Calculated properties

At the CCSD(T)//ωB97X-D3(BJ) level, the gas-phase dissociative electron attachment e⁻ + GeH3(OMe) → GeH2(OMe) + H⁻ (remark: not checked against measurements) shows a thermochemical threshold at 0 K of 2.84 eV.